zircon-type LuVO4 / HSEsol / energy of formation: -3.17 eV/atom
Ruddlesden-Popper K3Co2F7 / r2SCAN / energy of formation: -2.67 eV/atom
cubic Mo1 Nb1 in Pm-3m, cubic / r2SCAN / energy of formation: -0.13 eV/atom
monoclinic B1 F1 H2 Mg3 O5 in Pm, monoclinic / r2SCAN+rVV10 / energy of formation: -2.63 eV/atom
rhombohedral Pb1 Se2 Sn1 in R-3m, rhombohedral / r2SCAN / energy of formation: -0.54 eV/atom
orthorhombic Ba3 Cr1 O6 in Cmc21, orthorhombic / r2SCAN+U / energy of formation: -2.62 eV/atom
orthorhombic O1 Zn1 Zr3 in Cmcm, orthorhombic / r2SCAN / energy of formation: -1.33 eV/atom
ThSi2-type YSi2 / r2SCAN / energy of formation: -0.56 eV/atom
Ti3NbC2 in R-3m / r2SCAN / energy of formation: -0.67 eV/atom
orthorhombic Ba2 La2 Mg1 O8 Ti1 in Cmmm, orthorhombic / HSE06 / energy of formation: -3.17 eV/atom
trigonal Al3 Fe4 Ti2 in P-3m1, trigonal / r2SCAN / energy of formation: -0.30 eV/atom
marcasite-type RuP2 in Pnnm, orthorhombic / HSE06 / energy of formation: -0.83 eV/atom
monoclinic O9 Ta3 Y1 in P21/m, monoclinic / r2SCAN / energy of formation: -3.31 eV/atom
hexagonal Al1 Ni1 Te7 Y3 in P63, hexagonal / r2SCAN / energy of formation: -1.12 eV/atom
beta-HgS in F-43m / r2SCAN / energy of formation: -0.21 eV/atom; vs lab value: formation enthalpy = -53.6 kJ/mol, or -0.278 eV/atom (metacinnabar, 298 K)
orthorhombic Ga1 Gd1 Sn2 in Cmcm, orthorhombic / r2SCAN / energy of formation: -0.39 eV/atom
cubic Ni4 Rb1 Sb12 in Im-3, cubic / r2SCAN / energy of formation: -0.17 eV/atom
tetragonal Al1 Ba3 O5 in I4/mcm, tetragonal / r2SCAN / energy of formation: -2.84 eV/atom
Zn5Se4S in R3m / r2SCAN / energy of formation: -0.87 eV/atom
FeCoB2 in P21/m / r2SCAN / energy of formation: -0.24 eV/atom
monoclinic F6 Na3 Sc1 in P21/c, monoclinic / r2SCAN+rVV10 / energy of formation: -3.57 eV/atom
Pr4FeSn8 in Pmm2 / r2SCAN / energy of formation: -0.60 eV/atom
trigonal As4 Si1 Te7 in P-3m1, trigonal / r2SCAN+rVV10 / energy of formation: 0.04 eV/atom
rhombohedral C2 Cd1 O6 Sr1 in R-3, rhombohedral / r2SCAN / energy of formation: -1.96 eV/atom